{"formula": "MgAuGa", "sg": "F-43m", "case": "(211)-oriented surface", "xc": "r2SCAN", "E_surf [J/m²]": 0.89}
{"formula": "Cd4ZnBe3S8", "sg": "Pc", "case": "(010)-oriented surface", "xc": "r2SCAN+rVV10", "E_surf [J/m²]": 0.61}
{"formula": "Na4Sn2Si3O12", "sg": "R-3c", "case": "(11-26)-oriented surface", "xc": "r2SCAN", "remark": "perhaps lowered by a distortion", "E_surf [J/m²]": 1.23}
{"formula": "In2GaN3", "sg": "Pna21", "case": "(110)-oriented surface", "xc": "r2SCAN", "E_surf [J/m²]": 1.60}
{"formula": "Ag2MgGeSe4", "sg": "I-4", "case": "(110)-oriented surface", "xc": "r2SCAN", "E_surf [J/m²]": 0.50}
{"formula": "Hf12N13", "sg": "I4/m", "case": "(130) surface", "xc": "r2SCAN", "E_surf [J/m²]": 1.80}
{"formula": "HfW2N4", "sg": "Pbcn", "case": "(001) surface", "xc": "r2SCAN", "E_surf [J/m²]": 2.75}
{"formula": "Sb2TeSe2", "sg": "Pnma", "case": "(201)-oriented surface", "xc": "r2SCAN+rVV10", "E_surf [J/m²]": 0.28}
{"formula": "TiVO3", "sg": "R3c", "case": "(0001)-oriented surface", "xc": "r2SCAN", "remark": "may be polar", "E_surf [J/m²]": 1.71}
{"formula": "Zn2In3Sn2N7", "sg": "P3", "case": "(21-30)-oriented surface", "xc": "r2SCAN+rVV10", "E_surf [J/m²]": 1.66}
{"formula": "Sb16Se21S3", "sg": "P-1", "case": "(1-12)-oriented surface", "xc": "r2SCAN+rVV10", "E_surf [J/m²]": 0.28}
{"formula": "LaNi2Ir3", "sg": "P6/mmm", "case": "(21-30) surface, no spin", "xc": "r2SCAN", "E_surf [J/m²]": 2.29}
{"formula": "Tl2TiO3", "sg": "Pnma", "case": "(101) surface", "xc": "r2SCAN+rVV10", "E_surf [J/m²]": 0.35}
{"formula": "Ir2Sb3As3", "sg": "R-3", "case": "(31-42) surface", "xc": "r2SCAN+rVV10", "E_surf [J/m²]": 1.42}
{"formula": "Nb5P4", "sg": "I4/m", "case": "(110)-oriented surface", "xc": "r2SCAN", "E_surf [J/m²]": 1.00}
{"formula": "Cd2TeS", "sg": "P3m1", "case": "(11-20)-oriented surface", "xc": "r2SCAN+rVV10", "E_surf [J/m²]": 0.31}